First-principles data

Task: estimate the r2SCAN+rVV10 result for PNO5 (Cc).
Answer: mass density 2.24 g/cc, energy relative to the most stable decomposition products 45 meV per atom and E$_{coh}$ 4.37 eV per atom

Q: What does r2SCAN+rVV10 give for ScSbS3 (I4/mmm)?
A: The mass density is 4.16 g/cc, the energy relative to the most stable decomposition products is 292 meV per atom, the E$_{coh}$ is 4.22 eV per atom and the density of states at the Fermi energy is 0.36 per eV per atom.